Calculated properties

At the r²SCAN level, an O atom (bonded to 4 In; 2.57 Å from the defect) at an O vacancy holding one H (charge -1; as H on metal; the missing O was bonded to 3 In and 1 Ga; nearest metals In at 1.8 Å, Ga at 1.9 Å, In at 2.4 Å, In at 2.8 Å and In at 3.4 Å) in amorphous oxide with a metal composition of In:Ga:Zn = 10:1:1 (remark: such values missed their lab check; a learned potential made the glass; it may ionize in a larger cell; metals trap two of the electrons, and in HSE06 such forms are almost never as stable as charge +1) shows a C_Q (e²qQ/h) of ¹⁷O of -3.48 MHz and a quadrupolar asymmetry parameter η_Q of 0.81.
At the LAK on r²SCAN geometries level, an O atom (bonded to 1 In and 2 Zn; to 2 In and 2 Zn without the defect; 2.78 Å from the defect) at interstitial H (charge -1; as a hydroxyl; nearest metals Zn at 2.5 Å, Zn at 2.5 Å, In at 2.6 Å, In at 2.9 Å and In at 3.1 Å) in indium zinc oxide (amorphous, 1 In per 1 Zn) (remark: such values missed their lab check; a learned potential made the glass; it may ionize in a larger cell; metals trap two of the electrons, and in HSE06 such forms are almost never as stable as charge +1; includes a lasting rearrangement of the glass) shows a C_Q (e²qQ/h) of ¹⁷O of 3.40 MHz.
At the r²SCAN level, an O atom (bonded to 2 Ga and 1 Zn; 3.76 Å from the defect) at interstitial H (charge -1; as H on metal; nearest metals Ga at 1.7 Å, Ga at 1.8 Å, Zn at 2.7 Å, Zn at 3.0 Å and Ga at 3.1 Å) in gallium zinc oxide (amorphous, 2 Ga per 1 Zn) (remark: such values missed their lab check; a learned potential made the glass; usually not the lowest form at this charge) shows a C_Q (e²qQ/h) of ¹⁷O of 5.19 MHz and a quadrupolar asymmetry parameter η_Q of 0.74.
According to r²SCAN, an O atom (of a hydroxyl; neighbours In at 2.12 Å (which has 6 O), In at 2.26 Å (6 O); H at 0.976 Å; 0.98 Å from the defect) at interstitial H (charge +1; as a hydroxyl; nearest metals Ga at 2.5 Å, In at 2.6 Å, In at 2.7 Å, In at 2.8 Å and In at 2.8 Å) in amorphous oxide with a metal composition of In:Ga:Zn = 3:2:1 (remark: such values missed their lab check; a learned potential made the glass) has a C_Q (e²qQ/h) of ¹⁷O of -5.76 MHz and a quadrupolar asymmetry parameter η_Q of 0.35.
At the HSE06 on r²SCAN geometries level, an O atom (bonded to 2 In, 1 Ga and 1 Zn; 3.37 Å from the defect) at interstitial H (charge +1; as a hydroxyl; nearest metals Ga at 2.3 Å, In at 2.5 Å, Zn at 2.5 Å, In at 2.8 Å and In at 3.4 Å) in amorphous InGaZnO4 (remark: such values missed their lab check; a learned potential made the glass; includes a lasting rearrangement of the glass; the sign means little, as η is near 1) shows a C_Q (e²qQ/h) of ¹⁷O of -2.45 MHz.
At the LAK on r²SCAN geometries level, an O atom (bonded to 4 In; 3.35 Å from the defect) at interstitial H (charge -1; as H on metal; nearest metals In at 1.9 Å, In at 1.9 Å, In at 3.2 Å, In at 3.2 Å and In at 3.5 Å) in indium zinc oxide (amorphous, 5 In per 1 Zn) (remark: such values missed their lab check; a learned potential made the glass; usually not the lowest form at this charge; includes a lasting rearrangement of the glass) shows a C_Q (e²qQ/h) of ¹⁷O of 3.79 MHz.
According to r²SCAN, an O atom (bonded to 2 Ga and 1 Zn at 1.83 to 1.98 Å) (the higher in coupling of 2 such) in gallium zinc oxide (amorphous, 1 Ga per 1 Zn) (defect-free, quenched sample 6) (remark: such values missed their lab check; a learned potential made the glass) has a C_Q (e²qQ/h) of ¹⁷O of 4.83 MHz and a quadrupolar asymmetry parameter η_Q of 0.73.
According to r²SCAN, an O atom (bonded to 2 In and 1 Ga; 2.41 Å from the defect) at interstitial H (charge -1; as a hydroxyl; nearest metals Ga at 2.4 Å, Ga at 2.4 Å, Ga at 2.5 Å, In at 2.6 Å and Ga at 2.8 Å) in amorphous oxide with a metal composition of In:Ga:Zn = 1:4:1 (remark: such values missed their lab check; a learned potential made the glass; metals trap two of the electrons, and in HSE06 such forms are almost never as stable as charge +1; includes a lasting rearrangement of the glass) has a C_Q (e²qQ/h) of ¹⁷O of 5.15 MHz and a quadrupolar asymmetry parameter η_Q of 0.28.
According to LAK on r²SCAN geometries, an O atom (of a hydroxyl; neighbours Ga at 1.99 Å (which has 6 O), In at 2.13 Å (4 O); H at 0.987 Å; 0.99 Å from the defect) at interstitial H (charge -1; as a hydroxyl; nearest metals Ga at 2.7 Å, Ga at 2.7 Å, In at 2.8 Å, In at 2.8 Å and Ga at 3.2 Å) in indium gallium oxide (amorphous, 3 In per 1 Ga) (remark: such values missed their lab check; a learned potential made the glass; metals trap two of the electrons, and in HSE06 such forms are almost never as stable as charge +1; includes a lasting rearrangement of the glass) has a C_Q (e²qQ/h) of ¹⁷O of 5.16 MHz and a quadrupolar asymmetry parameter η_Q of 0.66.
According to HSE06 on r²SCAN geometries, an O atom (bonded to 3 In and 1 Zn; 3.25 Å from the defect) at an O vacancy (charge 0; the missing O was bonded to 3 In and 1 Zn; nearest metals Zn at 1.5 Å, In at 2.1 Å, In at 2.1 Å, In at 2.6 Å and In at 3.5 Å) in amorphous oxide with a metal composition of In:Ga:Zn = 2:1:1 (remark: such values missed their lab check; a learned potential made the glass; it may ionize in a larger cell) has a C_Q (e²qQ/h) of ¹⁷O of 2.92 MHz.
According to r²SCAN, an O atom (bonded to 2 In and 1 Ga at 1.83 to 2.14 Å) in amorphous In-Ga oxide (In:Ga = 1:2) (defect-free, quenched sample 4) (remark: such values missed their lab check; a learned potential made the glass) has a C_Q (e²qQ/h) of ¹⁷O of 6.60 MHz and a quadrupolar asymmetry parameter η_Q of 0.36.
At the r²SCAN level, an O atom (bonded to 2 In and 2 Zn; 2.55 Å from the defect) at interstitial H (charge -1; as a hydroxyl; nearest metals Ga at 2.4 Å, Zn at 2.5 Å, In at 2.6 Å, Zn at 2.8 Å and Zn at 2.8 Å) in amorphous oxide with a metal composition of In:Ga:Zn = 1:3:2 (remark: such values missed their lab check; a learned potential made the glass; metals trap two of the electrons, and in HSE06 such forms are almost never as stable as charge +1) shows a C_Q (e²qQ/h) of ¹⁷O of -1.55 MHz and a quadrupolar asymmetry parameter η_Q of 0.82.
According to r²SCAN, an O atom (bonded to 3 In; to 4 In without the defect; 2.99 Å from the defect) at interstitial H (charge -1; as a hydroxyl; nearest metals In at 2.6 Å, In at 2.6 Å, In at 2.8 Å, In at 2.9 Å and In at 3.3 Å) in indium gallium oxide (amorphous, 2 In per 1 Ga) (remark: such values missed their lab check; a learned potential made the glass; metals trap two of the electrons, and in HSE06 such forms are almost never as stable as charge +1) has a C_Q (e²qQ/h) of ¹⁷O of 2.37 MHz and a quadrupolar asymmetry parameter η_Q of 0.39.
According to LAK on r²SCAN geometries, an O atom (bonded to 1 In and 3 Zn; 2.85 Å from the defect) at an O vacancy (charge 0; the missing O was bonded to 1 In, 1 Ga and 2 Zn; nearest metals Zn at 1.6 Å, Zn at 1.6 Å, In at 2.0 Å, Ga at 2.3 Å and Zn at 3.3 Å) in amorphous oxide with a metal composition of In:Ga:Zn = 2:1:3 (remark: such values missed their lab check; a learned potential made the glass) has a C_Q (e²qQ/h) of ¹⁷O of 1.60 MHz.
At the r²SCAN level, an O atom (bonded to 1 In and 3 Zn at 1.94 to 2.12 Å) in indium zinc oxide (amorphous, 1 In per 5 Zn) (defect-free, quenched sample 6) (remark: such values missed their lab check; a learned potential made the glass) shows a C_Q (e²qQ/h) of ¹⁷O of 2.16 MHz and a quadrupolar asymmetry parameter η_Q of 0.40.
At the r²SCAN level, an O atom (bonded to 2 Ga and 1 Zn; 3.78 Å from the defect) at interstitial H (charge +1; as a hydroxyl; nearest metals Ga at 2.4 Å, Ga at 2.5 Å, Zn at 2.8 Å, In at 3.4 Å and Zn at 3.5 Å) in amorphous oxide with a metal composition of In:Ga:Zn = 1:3:6 (remark: such values missed their lab check; a learned potential made the glass) shows a C_Q (e²qQ/h) of ¹⁷O of 5.39 MHz and a quadrupolar asymmetry parameter η_Q of 0.77.